Simulation summary

zircon-type ZrSiO4, substitutional Al impurity at the Si site (AlSi), spin magnetic moments of 1 and 0 μB in charge states 0 and -1, respectively / DD-r²SCAN (remark: the same atoms are lower as another defect; the carrier changes its orbital on the way; from an extrapolated curve; such barriers missed their lab check, and real ones can be far lower) / classical capture barrier from the configuration-coordinate curves (hole capture at charge -1) 0.00 eV
β-gallium(III) oxide (space group C2/m, monoclinic), substitutional Sb impurity at the Ga site (SbGa), Ga site surrounded by 6 O atoms averaging 2.00 Å away, m_tot(q = +2) = 0 μB, m_tot(q = +1) = 1 μB / DD-r²SCAN (remark: one charge is never the lowest (negative U); from an extrapolated curve; such barriers missed their lab check, and real ones can be far lower) / classical capture barrier from the configuration-coordinate curves (electron capture at charge +2) 0.02 eV / Marcus capture barrier (electron capture at charge +2) 0.04 eV
anatase (titania), substitutional Al impurity at the Ti site (AlTi), spin magnetic moments of 2 and 1 μB in charge states +1 and 0, respectively / HISS (remark: the same atoms are lower as another defect; the carrier changes its orbital on the way; from an extrapolated curve; such barriers missed their lab check, and real ones can be far lower) / classical capture barrier from the configuration-coordinate curves (electron capture at charge +1) 0.47 eV
Si (silicon), complex of a N substitutional and a C substitutional (NSi–CSi), spin magnetic moments of 1 and 0 μB in charge states 0 and -1, respectively / HSE06 (remark: from an extrapolated curve; such barriers missed their lab check, and real ones can be far lower) / classical capture barrier from the configuration-coordinate curves (hole capture at charge -1) 0.69 eV
alpha-quartz silicon dioxide (space group P3_221, trigonal), complex of a substitutional Ge impurity at the Si site and a substitutional C impurity at the Si site (GeSi–CSi), spin magnetic moments of 1 and 0 μB in charge states +1 and 0, respectively / DD-r²SCAN (remark: one vibration describes it poorly; the carrier changes its orbital on the way; from an extrapolated curve; such barriers missed their lab check, and real ones can be far lower) / classical capture barrier from the configuration-coordinate curves (hole capture at charge 0) 0.00 eV
β-silicon nitride, complex of an interstitial O atom and an interstitial O atom (O_i–O_i), spin magnetic moments of 1 and 0 μB in charge states -1 and -2, respectively / HISS (remark: such barriers missed their lab check, and real ones can be far lower) / classical capture barrier from the configuration-coordinate curves (electron capture at charge -1) 1.13 eV / Marcus capture barrier (electron capture at charge -1) 0.56 eV / Marcus capture barrier (hole capture at charge -2) 0.30 eV
c-boron nitride, substitutional vanadium impurity at the B site, spin magnetic moments of 0 and 1 μB in charge states +2 and +1, respectively / HSE06 (remark: such barriers missed their lab check, and real ones can be far lower) / classical capture barrier from the configuration-coordinate curves (hole capture at charge +1) 0.04 eV / Marcus capture barrier (hole capture at charge +1) 0.04 eV
sapphire (aluminum oxide), complex of an O vacancy defect and a substitutional C impurity at the Al site (VO–CAl), spin magnetic moments of 2 and 1 μB in charge states -1 and -2, respectively / HSE06 (remark: the same atoms are lower as another defect; it has rearranged away from the named sites; from an extrapolated curve; such barriers missed their lab check, and real ones can be far lower) / classical capture barrier from the configuration-coordinate curves (hole capture at charge -2) 1.48 eV